First-principles data

monoclinic W3MoO8 (P2) | DFT (r2SCAN) | V/N: 10.9 Å³ per atom
KAg3Bi2O6 (C2) | DFT (r2SCAN) | net magnetic moment μ: 0.00 μB per atom
hexagonal ScCo3C (P63/mmc) | DFT (r2SCAN) | max. atomic moment: 1.12 Bohr magnetons | saturation magnetisation μ_0M_s: 0.02 T | spin polarization ratio at the Fermi energy (absolute value): 4 % | lowest energy among non-FM spin configurations, referenced to FM: -11 meV per magnetic atom
trigonal MoRu2H3 (P3m1) | DFT (r2SCAN) | heat of formation: 0.05 eV/atom
orthorhombic YClF2 (Cmcm) | DFT (r2SCAN) | heat of formation: -3.86 eV/atom
monoclinic NiOsO3(OH) (Pc) | r2SCAN+U | degree of spin polarisation of a current flowing in the best direction: 0.0 % | maximum altermagnetic spin splitting: 0.00 eV | average AM spin splitting: 0.000 eV | energy of the lowest non-altermagnetic order relative to the lowest altermagnetic order: -27.0 meV per magnetic atom
tetragonal CoThV2O8 (I-4m2) | r2SCAN+U | ρ: 5.40 g/cm3 | signed distance to the hull of all other phases (positive above): 56 meV per atom
tetragonal ThMnCoSi2 (I4/mmm) | DFT (r2SCAN) | heat of formation: -0.67 eV/atom
rhombohedral NaCrS2 (R3m) | DFT (r2SCAN) | ρ: 3.19 g/cm3 | cohesion energy: 3.87 eV/atom [experimental value: NaCrS2 (caswellsilverite, R-3m): density 3.3 g/cm³ (calculated from cell, X-ray)]
orthorhombic MnFe3B (Cmcm) | DFT (r2SCAN) | heat of formation: -0.10 eV/atom
AgCd2GaO4 (P-3m1) | DFT (r2SCAN) | net magnetic moment μ: 0.00 μB per atom
tetragonal Sc4Ru7Si2As4 (I4/mmm) | DFT (r2SCAN) | elastic shear modulus: 108 GPa | tensile modulus: 271 GPa
monoclinic Sr4PbO5 (P21/m) | an optimally tuned hybrid (PBE-based, with a spin-orbit correction) | min. direct gap minus Eg (optimally tuned hybrid DFT): 0.10 eV
orthorhombic RbCrHfF7 (Cmc21) | r2SCAN+U (remark: the magnetic order is undecided) | max. atomic moment: 3.16 Bohr magnetons | saturation magnetisation μ_0M_s: 0.31 T | lowest energy among non-FM spin configurations, referenced to FM: 0.0 meV per magnetic atom
tetragonal Cs9Mn2O2F9 (I4/mmm) | r2SCAN+U | heat of formation: -2.67 eV/atom
tetragonal Eu2PtN2 (I4/mmm) | DFT (r2SCAN) | V/N: 16.4 Å³ per atom
KPd2Ge2 (I4/mmm) | DFT (r2SCAN) | V/N: 20.5 Å³ per atom
orthorhombic K2AuBi (Cmcm) | hybrid DFT (HSE06) | calculated smallest valence-to-conduction band separation at the same k-point: 1.55 eV | ρ: 5.54 g/cm3
NaBaN (P4/mmm) | DFT (r2SCAN) (remark: the magnetic order is undecided) | max. atomic moment: 0.45 Bohr magnetons | saturation magnetisation μ_0M_s: 0.00 T | spin polarization ratio at the Fermi energy (absolute value): 0.0 % | lowest energy among non-FM spin configurations, referenced to FM: -1.6 meV per magnetic atom
SrSiO3 (Pbcm) | r2SCAN+rVV10 | ρ: 4.34 g/cm3 | cohesion energy: 6.32 eV/atom [experimental value: SrSiO3 (hexagonal SrSiO3): density 3.65 g/cm³ (single crystal)]
rhombohedral Li4SnS3 (R-3m) | DFT (r2SCAN) | ρ: 2.79 g/cm3 | signed distance to the hull of all other phases (positive above): 53 meV per atom | cohesion energy: 3.50 eV/atom
Li6MgSn2 (P-3m1) | DFT (r2SCAN) | net magnetic moment μ: 0.00 μB per atom
monoclinic AlBN2 (P21/c), compare: mixture | RPBE against the same mixture | RPBE energy relative to the mixture of competing phases: 172 meV per atom
Li2Fe2MoO5 (P1) | r2SCAN+U | V/N: 9.7 Å³ per atom